Simulation summary

crystal, system, functional, remark, result
gaseous ZnMe(SiMe3), name: methyl(trimethylsilyl)zinc, r2SCAN-D4//ωB97X-D3(BJ), not checked against measurements, vertical ionization energy 7.99 eV; adiabatic ionization energy 7.48 eV
substitutional N on the O site in amorphous In-Zn-O (In:Zn = 2:1), "O site with d(O–Zn) = 1.98 Å and d(O–In) = 2.12, 2.12, 2.59 Å in the defect-free cell, εF at CBM, μ = ½E(N2) and ½E(O2)", DFT (r2SCAN), "a learned potential made the glass; not checked against measurements, and a related check on crystals missed; a single hole may be bound too weakly; one site in one model", formation energy (charge 0) 4.73 eV